DFT results

Q: What does r2SCAN+rVV10 give for Pb2LuSbO6 (C2, monoclinic)?
A: The heat of formation is -2.12 eV per atom.

Task: estimate the r2SCAN result for Ti3Co2H10 (I4/mmm, tetragonal).
Answer: heat of formation -0.25 eV per atom

Q: What does r2SCAN give for Sc2ZnGe (Amm2, orthorhombic)?
A: The heat of formation is -0.67 eV per atom.

Task: estimate the PBE result for Ba3Re2O9 (R-3m, rhombohedral).
Answer: heat of formation -2.29 eV per atom

Task: estimate the r2SCAN result for ThHfTa2C4 (P63/mmc, hexagonal) (without spin polarization).
Answer: heat of formation -0.71 eV per atom

Task: estimate the r2SCAN result for LiBiCr2O6 (R3, rhombohedral).
Answer: heat of formation -1.87 eV per atom

Task: estimate the r2SCAN result for LiCuTe (P4/nmm).
Answer: heat of formation -0.60 eV per atom

Q: What does r2SCAN give for Sc2ZrO2S2 (P63/mmc)?
A: The heat of formation is -2.92 eV per atom.

Q: What does r2SCAN give for antiperovskite Co3SnC (Pm-3m)?
A: The heat of formation is 0.15 eV per atom.

Task: estimate the r2SCAN result for La3Ag3Sb4 (I-43d).
Answer: heat of formation -0.90 eV per atom

Q: What does r2SCAN+rVV10 give for AgInTe (Pnma)?
A: The heat of formation is -0.13 eV per atom.

Task: estimate the HSE06 result for Cs2MgSn (Cmcm, orthorhombic).
Answer: heat of formation -0.18 eV per atom

Q: What does PBE give for CoCl2 (Pa-3)?
A: The heat of formation is -0.43 eV per atom.
Measurements on CoCl2 (CdCl2 type, R-3m) find a formation enthalpy of -313 kJ/mol.

Task: estimate the r2SCAN+rVV10 result for FeGa4N5 (Cmc21).
Answer: heat of formation -0.58 eV per atom

Task: estimate the r2SCAN+rVV10 result for PuSbTe (P4/nmm, tetragonal).
Answer: heat of formation -1.14 eV per atom

Task: estimate the PBE result for FePS (P213, cubic).
Answer: heat of formation -0.38 eV per atom